Computed values

A Ga atom (bonded to 5 O; 2.85 Å from the defect) at interstitial H (charge -1; as a hydroxyl; nearest metals Ga at 2.5 Å, In at 2.7 Å, Ga at 2.9 Å, In at 2.9 Å and Ga at 3.1 Å) in amorphous In-Ga-Zn oxide (In:Ga:Zn = 2:3:1) was studied in HSE06 on r²SCAN geometries (remark: such values missed their lab check; a learned potential made the glass; metals trap two of the electrons, and in HSE06 such forms are almost never as stable as charge +1), where its ⁷¹Ga NMR quadrupolar coupling parameter C_Q equals -27.1 MHz.
A Ga atom (bonded to 4 O; 3.58 Å from the defect) at an O vacancy holding one H (charge +1; as H on metal; the missing O was bonded to 1 Ga and 3 Zn; nearest metals Ga at 1.7 Å, Zn at 2.0 Å, Zn at 2.1 Å, Zn at 2.6 Å and Zn at 3.4 Å) in amorphous In-Ga-Zn oxide (In:Ga:Zn = 1:3:6) was studied in HSE06 on r²SCAN geometries (remark: such values missed their lab check; a learned potential made the glass; the sign means little, as η is near 1), where its ⁷¹Ga NMR quadrupolar coupling parameter C_Q equals -20.2 MHz.
Within HSE06 on r²SCAN geometries, a Ga atom (bonded to 4 O; 3.82 Å from the defect) at interstitial H (charge +1; as a hydroxyl; nearest metals Ga at 2.4 Å, Zn at 2.5 Å, Ga at 3.0 Å, Ga at 3.1 Å and Ga at 3.2 Å) in a-Ga-Zn-O (cation ratio Ga:Zn = 5:1) (remark: such values missed their lab check; a learned potential made the glass; the sign means little, as η is near 1) is found to have a ⁷¹Ga NMR quadrupolar coupling parameter C_Q of 17.4 MHz.
A Ga atom (bonded to 4 O; 2.95 Å from the defect) at an O vacancy holding one H (charge +1; as H on metal; the missing O was bonded to 4 Zn; nearest metals Zn at 1.9 Å, Zn at 2.0 Å, Zn at 2.0 Å, Zn at 2.4 Å and Zn at 3.1 Å) in amorphous Ga-Zn oxide (Ga:Zn = 1:5) was studied in r2SCAN (remark: such values missed their lab check; a learned potential made the glass), where its ⁷¹Ga NMR quadrupolar coupling parameter C_Q equals 12.3 MHz and its η_Q equals 0.46.
Within HSE06 on r²SCAN geometries, a Ga atom (bonded to 4 O; 3.59 Å from the defect) at an O vacancy (charge 0; the missing O was bonded to 2 Ga and 1 Zn; nearest metals Ga at 1.7 Å, Zn at 1.9 Å, Ga at 2.9 Å, Ga at 3.0 Å and Ga at 3.6 Å) in amorphous Ga-Zn oxide (Ga:Zn = 1:1) (remark: such values missed their lab check; a learned potential made the glass; includes a lasting rearrangement of the glass) is found to have a ⁷¹Ga NMR quadrupolar coupling parameter C_Q of -19.5 MHz.
Within r2SCAN, a Ga atom (with a share of the trapped electrons; neighbours O at 1.88, 1.90 and 1.93 Å; nearest metal In at 2.70 Å; 1.42 Å from the defect) at an O vacancy (charge 0; the missing O was bonded to 1 In and 3 Ga; nearest metals Ga at 1.4 Å, In at 2.0 Å, Ga at 2.3 Å, Ga at 2.6 Å and Ga at 3.5 Å) in amorphous multicomponent oxide with In, Ga and Zn cations in a mole ratio of 1:2:1 (remark: such values missed their lab check; a learned potential made the glass) is found to have a ⁷¹Ga NMR quadrupolar coupling parameter C_Q of 15.2 MHz and a η_Q of 0.46.
A Ga atom (bonded to 4 O; 3.20 Å from the defect) at an O vacancy holding one H (charge -1; as H on metal; the missing O was bonded to 2 In and 1 Ga; nearest metals In at 1.8 Å, In at 1.8 Å, Ga at 2.1 Å, In at 3.1 Å and Ga at 3.2 Å) in amorphous multicomponent oxide with In, Ga and Zn cations in a mole ratio of 4:2:3 was studied in LAK on r²SCAN geometries (remark: such values missed their lab check; a learned potential made the glass; it may ionize in a larger cell; metals trap two of the electrons, and in HSE06 such forms are almost never as stable as charge +1), where its ⁷¹Ga NMR quadrupolar coupling parameter C_Q equals 16.2 MHz.
Within r2SCAN, a Ga atom (bonded to 4 O; 2.24 Å from the defect) at interstitial H (charge -1; as H on metal; nearest metals Ga at 1.7 Å, Zn at 1.8 Å, Ga at 2.2 Å, Zn at 3.0 Å and Ga at 3.1 Å) in a-Ga-Zn-O (cation ratio Ga:Zn = 2:1) (remark: such values missed their lab check; a learned potential made the glass; usually not the lowest form at this charge) is found to have a ⁷¹Ga NMR quadrupolar coupling parameter C_Q of -14.1 MHz and a η_Q of 0.43.
A Ga atom (bonded to 4 O; 2.97 Å from the defect) at an O vacancy holding one H (charge -1; as H on metal; the missing O was bonded to 2 In and 1 Ga; nearest metals Ga at 1.6 Å, In at 1.9 Å, In at 2.4 Å, In at 3.1 Å and Ga at 3.1 Å) in a-In-Ga-O (cation ratio In:Ga = 2:1) was studied in HSE06 on r²SCAN geometries (remark: such values missed their lab check; a learned potential made the glass; metals trap two of the electrons, and in HSE06 such forms are almost never as stable as charge +1; the sign means little, as η is near 1), where its ⁷¹Ga NMR quadrupolar coupling parameter C_Q equals -18.5 MHz.
Within r2SCAN, a Ga atom (bonded to 5 O; to 4 O without the defect; 2.87 Å from the defect) at interstitial H (charge -1; as a hydroxyl; nearest metals Ga at 2.5 Å, Zn at 2.5 Å, Zn at 2.6 Å, Ga at 2.7 Å and In at 2.9 Å) in amorphous multicomponent oxide with In, Ga and Zn cations in a mole ratio of 1:3:2 (remark: such values missed their lab check; a learned potential made the glass; metals trap two of the electrons, and in HSE06 such forms are almost never as stable as charge +1; includes a lasting rearrangement of the glass) is found to have a ⁷¹Ga NMR quadrupolar coupling parameter C_Q of 11.1 MHz and a η_Q of 0.87.
A Ga atom (bonded to 5 O; 2.65 Å from the defect) at an O vacancy holding one H (charge -1; as H on metal; the missing O was bonded to 3 In; nearest metals In at 2.1 Å, In at 2.6 Å, In at 2.6 Å, Ga at 2.6 Å and Ga at 3.1 Å) in amorphous multicomponent oxide with In, Ga and Zn cations in a mole ratio of 2:1:3 was studied in r2SCAN (remark: such values missed their lab check; a learned potential made the glass; the structure isn't a minimum in HSE06; it may ionize in a larger cell; metals trap two of the electrons, and in HSE06 such forms are almost never as stable as charge +1), where its ⁷¹Ga NMR quadrupolar coupling parameter C_Q equals 18.4 MHz and its η_Q equals 0.37.
Within LAK on r²SCAN geometries, a Ga atom (bonded to 4 O; 3.75 Å from the defect) at interstitial H (charge +1; as a hydroxyl; nearest metals Ga at 2.4 Å, Zn at 2.5 Å, In at 2.6 Å, In at 2.8 Å and Zn at 3.4 Å) in amorphous multicomponent oxide with In, Ga and Zn cations in a mole ratio of 1:4:1 (remark: such values missed their lab check; a learned potential made the glass; the sign means little, as η is near 1) is found to have a ⁷¹Ga NMR quadrupolar coupling parameter C_Q of -16.8 MHz.